Simulation summary

r2SCAN meta-GGA run on GaP (F-43m) with C on 1.56% of the P sites (3.9×10²⁰ cm⁻³), periodic array of neutral dopants, at the undoped r2SCAN lattice, no spin-orbit coupling (remark: not checked against measurements) finished: host-core-aligned shift of the valence band maximum (VBM) with doping = 0.026 eV, unfolded spectral weight of the valence band maximum = 99 %, C contribution to the valence band maximum = 1.3 %, change in CBM energy due to doping, with the host atom cores as reference = 0.026 eV, CBM spectral weight = 99 %, atom-projected weight of C at the conduction band edge E_C = 0.2 %